Computed values

LaFeSi3 (I4mm), (100) surface, 8.3 Å film
functional: r2SCAN+rVV10
density of states within about 0.2 eV of the Fermi level: 0.587 states/eV per atom